{"compound": "Cu₂O₃ (010)", "space_group": "Fdd2, orthorhombic", "system": "11.9 Å thick film", "method": "HISS", "calculated band gap [eV]": 1.99}